Calculated properties

1. gaseous InH(OH)2, name: hydridodihydroxoindium: ωB97M-V//ωB97X-D3(BJ) O 2p contribution to the orbital from which the electron is removed in vertical ionisation 98 %, RMS radius of the orbital vacated by vertical ionization 1.8 angstrom
2. a-TiO2 (4.1 OH/nm²), tricarbonyl(trimethylenemethane)ruthenium adsorbed on a full inhibitor layer of bis(dimethylamino)dimethylsilane (bound by SiMe2(NMe2)2 + H* → SiC4H12N* + C2H7N; 2.0 per nm²), less one molecule per cell,, supercell area 1.46 nm², p_gas = 10 Pa: transition-state theory on HSE06-D3(BJ)//r2SCAN+rVV10 (remark: not checked against measurements; one patch of a glass that a learned potential made; with estimated vibrations) log10 of the equilibrium fractional coverage of the molecular (non-dissociated) precursor state at 250 °C, ignoring its reactions -6.0
3. surface reaction WF6(ads) + SiH3(ads) → WF5(ads) + SiH3F(ads) on Si-terminated tetragonal WSi2(112): optB88-vdW//rev-vdW-DF2 (remark: this method puts whole depositions too far uphill) energy of reaction with all species adsorbed separately -0.02 eV
4. AlN(10-10), with one OH on each top Al and one H on each top N, after replacing 2.2 OH per nm² by Cl, 0.93 nm² supercell: HSE06//r2SCAN+rVV10 (remark: the starting surface has a lower form) energy of the highest occupied electronic state in the slab's upper half, with the vacuum level at zero -8.14 eV, E_CBM − E_vac for the slab's top half -2.25 eV
5. BaTiSe3 (space group P63/mmc), r2SCAN structure: r²SCAN (remark: without dispersion, so weakly bound layers or chains may lie too far apart) resistivity–mean free path product for transport along a, constant-λ approximation 164 ×10⁻¹⁶ Ω m², resistivity–mean free path product for transport along c, constant-λ approximation 60.2 ×10⁻¹⁶ Ω m², resistivity-mean free path product ρλ in the constant-λ approximation (from the orientationally averaged conductivity) 104 ×10⁻¹⁶ Ω m²
6. amorphous InGaZnO4, In atom (with a share of the trapped electrons; neighbours O at 2.03, 2.13, 2.44 and 2.56 Å; nearest metal In at 2.98 Å; 3.06 Å from the defect) at interstitial H (charge -1; as a hydroxyl; nearest metals Zn at 2.4 Å, Zn at 2.4 Å, Zn at 2.4 Å, Zn at 2.9 Å and Zn at 3.0 Å): HSE06 ΔSCF on r2SCAN geometries (remark: not checked against measurements; a learned potential made the glass; metals trap two of the electrons, and in HSE06 such forms are almost never as stable as charge +1; includes a lasting rearrangement of the glass; without the cell's charged background, about 0.2 eV higher per unit of positive charge) In 3d core-level binding energy shift relative to the In average in the defect-free film -0.68 eV
7. Mo(OH)Cl4 on Si-terminated hexagonal MoSi2(10-11): rev-vdW-DF2 (remark: the surface itself rearranges) Mo–O bond length in the adsorbate 2.18 angstrom, O–H bond length in the adsorbate 0.98 angstrom
8. gaseous Fe(C4H6), name: (butadiene)iron: r2SCAN-D4//ωB97X-D3(BJ) (remark: not checked against measurements) IE_v 6.93 eV, IP_ad 6.60 eV, E(neutral) − E(anion) with both at the neutral equilibrium geometry 0.49 eV
9. (111)-oriented silicon in which every top surface atom carries one H atom, etch step (*Si)SiH2(OH) + HCl(g) → *SiH + SiH2Cl(OH)(g) (HCl breaking the last Si-Si back bond), cell area 1.15 nm²: r2SCAN+rVV10 (remark: its k-points omit Γ, so the gap may be too wide) computed electronic gap of the starting thin slab model, counting surface states 1.43 eV, computed band gap of the thin slab at the transition state, including surface states 1.43 eV, computed Eg (thin slab with surface states, after the step, any gaseous product desorbed) 1.43 eV
10. krypton–cesium neutral-atom pair in isolation, lowest-energy electronic solution found, head-on encounter, energy as ECM: scalar-relativistic PBE0 (remark: not checked against measurements) minimum interatomic separation R_min in a collision at 1000 eV 0.697 angstrom, minimum interatomic separation R_min in a collision at 3000 eV 0.4889 angstrom
11. alpha-Al2O3 (space group R-3c), Mg on Al's site next to interstitial H, charge +2, C1 symmetry, local vibrational mode: the 3rd highest of 3, a bend or wag of H across its bond to O: r²SCAN harmonic frequency ω 1055 1/cm, harmonic frequency ω with an O atom 1.00 Å away from the defect's H labeled as ¹⁸O instead of ¹⁶O 1052 1/cm
12. reaction Sc(Me-amd)Cp2* → Sc(CH3NC(CH3)NCH2)Cp2* + H* on Al/Sc-terminated Al3Sc(111), Me-amd: N,N'-dimethylacetamidinate: RPBE//rev-vdW-DF2 (remark: this method puts whole depositions too far uphill) energy of reaction with all species adsorbed separately 0.17 eV
13. a-Si3N4 slab terminated by NH2 (4.3 nm⁻²) and NH (4.3 nm⁻²), reaction N-H* + MoO2Cl2 → N-MoO2Cl* + HCl at a full inhibitor layer of 1,2,4-triazole (bound by triazole + NH2* → C2H2N3* + NH3; 3.4 per nm²), less one molecule per cell,, surface cell area 1.16 nm²: HSE06-D3(BJ)//r2SCAN+rVV10 (remark: not checked against measurements; its edge-sharing tetrahedra may be unusually reactive; one patch of a glass that a learned potential made; the slab has a lower form) transition-state energy referenced to the reactants at infinite separation 0.05 eV, Ea from the adsorbed state 1.49 eV, final-state energy with products adsorbed, relative to reactants at infinite separation -0.14 eV, reaction energy including product desorption, relative to the separated reactants 0.14 eV
14. oxygen–neon neutral-atom pair in isolation, zero of energy at infinitely separated atoms, lowest electronic state obtained: scalar-relativistic ωB97M-V (remark: not checked against measurements) two-body interaction energy at 0.3 Å separation 862.9 eV, two-body interaction energy at 0.35 Å separation 600.6 eV, two-body interaction energy at 0.4 Å separation 423.5 eV, two-body interaction energy at 0.45 Å separation 302.6 eV, two-body interaction energy at 0.5 Å separation 218.7 eV, two-body interaction energy at 0.6 Å separation 118.1 eV
15. bare Mo(110), reaction GaMe3 → GaMe2* + Me* (GaMe3 = trimethylgallium) at a full inhibitor layer of aniline (bound by aniline → C6H6N* + ½ H2; 2.6 per nm²), 1.54 nm² cell, gas at 10 Pa: transition-state theory on optB88-vdW//r2SCAN+rVV10 (remark: not checked against measurements; an unconfirmed saddle; its electronic state is in doubt; the inhibitors move aside, over an unknown barrier; the product can fall back, so it assumes a further step that takes 1 s; with estimated vibrations) log10 of the site-normalized net reaction rate in s⁻¹ at 150 °C, with competing channels neglected -17.6, log10 of the site-normalized net reaction rate in s⁻¹ at 250 °C, with competing channels neglected -17.0, log10 of the site-normalized net reaction rate in s⁻¹ at 350 °C, with competing channels neglected -16.5
16. amorphous In-Ga-Zn oxide (In:Ga:Zn = 2:1:1), Ga atom (bonded to 4 O; 2.35 Å from the defect) at interstitial H (charge -1; as H on metal; nearest metals In at 1.8 Å, Ga at 2.4 Å, In at 2.6 Å, In at 3.2 Å and Zn at 3.4 Å): HSE06 on r2SCAN geometries (remark: such values missed their lab check; a learned potential made the glass; usually not the lowest form at this charge; includes a lasting rearrangement of the glass) gallium-71 quadrupolar coupling C_Q -14.7 MHz
17. a-SiO2 (4.1 OH/nm²), full inhibitor layer of trichloro(propyl)silane (bound by Si(nPr)Cl3 + H* → SiC3H7Cl2* + HCl), 1.45 nm² surface unit cell, packing density 2.8 molecules/nm²: r2SCAN+rVV10 (remark: one patch of a glass that a learned potential made; the slab has a lower form; this layer may not form) mean Si–O bond distance between adsorbate and surface 1.63 angstrom, mean Bader charge summed over the atoms of a molecule's largest adsorbed fragment 0.85 e, difference in cell dipole moment, inhibited minus uninhibited surface (positive if its positive end points outward) 0.01 e Å
18. second transition state in the aqueous cleavage of the Si-O bond of Si(OSiH3)3-OH (a cluster model of SiO2) by acid hydrolysis with H3O⁺, 3 further explicit waters, etchant at 1 mol/L, associative path; at this point: Si-O breaks: B3LYP-D4/C-PCM Si–O distance to the leaving group 2.254 angstrom, imaginary frequency magnitude 118 1/cm
19. ZrCo3B2 (space group P6/mmm): LAK (remark: not checked against measurements; the lattice has imaginary phonons at 295 K in one or more functionals) Fermi surface area (both spin channels included) 27.0 Å⁻², ⟨vF⟩ 4.77 ×10⁵ m/s, DOS at EF 0.466 states/(eV atom)
20. (01-12)-oriented InF3 surface, reaction In* + F* + H2(g) → InH* + HF(g) at a top In atom (originally bonded to 6 F), 1.17 nm² supercell: HSE06-D3(BJ)//r2SCAN+rVV10 (remark: not checked against measurements; a state may be metastable) reaction energy for uptake of the ligand 1.08 eV
21. borosilicate glass with an atomic ratio B:Si = 4:15 (modeled as Si30B8O72), reaction B-O + H2O → B-OH + H-O of one molecule with one B-O bond, at a representative 1.37 Å B–O bond, attacked B coordinated by 3 O, leaving O by 1 B and 1 Si, B–O–Si angle 130°: PBE0-D3(BJ) on r2SCAN+rVV10 geometries (remark: the same calculation in r2SCAN+rVV10 missed its lab check on reaction energies; the glass is a bond-switching model) overall reaction energy from the free gas molecule and guest-free glass to the product (negative if downhill) -0.28 eV
22. decomposition step of surface-bound cyclic C(CH3)CH2CH2CH2CH2 to cyclic C(CH3)CH2CH2CH2CH plus adsorbed H on Ir(111): RPBE//rev-vdW-DF2 forward barrier Ea,fwd, referenced to the adsorbed reactant 0.39 eV
23. gaseous NiO, name: nickel monoxide: r2SCAN-D4//ωB97X-D3(BJ) (remark: the singlet is spin-contaminated, so the true gap is probably about twice this) electronic energy of the singlet state with respect to the triplet state 0.51 eV
24. gas-phase reaction RuF4 → RuF3 + F: ωB97M(2)//PBE0-D3(BJ) (remark: not checked against measurements) DH_298 (bond dissociation enthalpy) 336.3 kJ/mol